Formula	System	Functional	Remark	Result
the gas-phase oxidative addition CuI + NH3 → CuH(NH2)I	-	PW6B95-D3(BJ)//ωB97X-D3(BJ)	the same calculation in ωB97M-V missed its lab check on transition metals' reaction enthalpies; a species has a lower, rearranged form; a species is a high-lying triplet, not what would really form	H(products) − H(reactants) at 298 K 211.5 kJ mol⁻¹
gas-phase reaction GeCl4 + NH3 → GeCl3(NH2) + HCl	-	ωB97M-V//PBE0-D3(BJ)	not checked against measurements	molar enthalpy of reaction, Δ_rH_m, at 298 K 36.5 kJ mol⁻¹; ΔG (298 K, 1 bar) 31 kJ mol⁻¹; ΔG (500 K, 1 bar) 27 kJ mol⁻¹; ΔG (700 K, 1 bar) 22 kJ mol⁻¹
the gas-phase reaction Mo(OMe)6 + NH3 → Mo(NH2)(OMe)5 + MeOH	-	PBE0-D3(BJ)	not checked against measurements	molar enthalpy of reaction, Δ_rH_m, at 298 K 43.5 kJ mol⁻¹; entropy change of the reaction at 298 K and 1 bar 18 J/(mol K)
gas-phase reaction SnH3(NEt2) → SnH4 + EtN=CHMe	-	CCSD(T)//PBE0-D3(BJ)	not checked against measurements	molar enthalpy of reaction, Δ_rH_m, at 298 K 59.3 kJ mol⁻¹
gas-phase reaction AlH(CH3)Cl → Al(CH2)Cl + H2	-	r2SCAN-D4//PBE0-D3(BJ)	not checked against measurements	298 K enthalpy of reaction 295.4 kJ mol⁻¹
gas-phase reaction Ti(N(CH3)2)4 → Ti(N(CH3)2)3 + N(CH3)2	-	rev-vdW-DF2//PBE0-D3(BJ)	not checked against measurements	298 K enthalpy of reaction 339.3 kJ mol⁻¹
oxidative addition reaction Ir(acac)(CO)2 + CH3OH → IrH(CH3O)(acac)(CO)2 in the gas phase	acac: acetylacetonate	PBE0-D3(BJ)//ωB97X-D3(BJ)	the same calculation in ωB97M-V missed its lab check on transition metals' reaction enthalpies	H(products) − H(reactants) at 298 K 40.8 kJ mol⁻¹
gas-phase reaction Si(nPr)4 → SiH(nPr)3 + propene	-	CCSD(T)//PBE0-D3(BJ)	not checked against measurements	molar enthalpy of reaction, Δ_rH_m, at 298 K 115.7 kJ mol⁻¹
gas-phase silylation reaction Zn(CH3)2 + Si2H6 → Zn(SiH3)(CH3) + SiH3CH3	-	PBE0-D3(BJ)//ωB97X-D3(BJ)	not checked against measurements	H(products) − H(reactants) at 298 K -32.2 kJ mol⁻¹
formation of Al(CH3)2 and OH from AlH(CH3)2 and a free O atom via gas-phase abstraction	-	PW6B95-D3(BJ)//ωB97X-D3(BJ)	-	H(products) − H(reactants) at 298 K -75.9 kJ mol⁻¹
gas-phase oxidative addition Ru(chd)(CO)2 + NH3 → RuH(NH2)(chd)(CO)2	chd: 1,3-cyclohexadiene	PBE0-D3(BJ)//ωB97X-D3(BJ)	the same calculation in ωB97M-V missed its lab check on transition metals' reaction enthalpies	H(products) − H(reactants) at 298 K 23.1 kJ mol⁻¹
the gas-phase ligand exchange MoOCl4 + AlH3 → MoH(O)Cl3 + AlH2Cl	-	PW6B95-D3(BJ)//ωB97X-D3(BJ)	not checked against measurements	H(products) − H(reactants) at 298 K -107.9 kJ mol⁻¹
gas-phase reaction WCl4 → WCl3 + Cl	-	RPBE//PBE0-D3(BJ)	-	298 K enthalpy of reaction 352.8 kJ mol⁻¹
gas-phase reaction SiCl(CH3)3 + cyclo[NHSiH2NHSiH2] → Si(CH3)3(NHSiH2NHSiH2Cl)	second reactant: a molecular model of a silazane ring of two Si; surface modeled: silicon nitride	PW6B95-D3(BJ)//ωB97X-D3(BJ)	not checked against measurements; a structure keeps a stray imaginary mode	H(products) − H(reactants) at 298 K -88.1 kJ mol⁻¹
the gas-phase reaction Al(C2H5)F2 → Al(CH2)F2 + CH3	-	CCSD(T)//PBE0-D3(BJ)	not checked against measurements	298 K enthalpy of reaction 342.1 kJ mol⁻¹
gas-phase abstraction reaction of NbBr5 with SiH3 to give NbBr4 and SiH3Br	-	r2SCAN-D4//ωB97X-D3(BJ)	the same calculation in ωB97M-V missed its lab check on transition metals' reaction enthalpies	H(products) − H(reactants) at 298 K -146.4 kJ mol⁻¹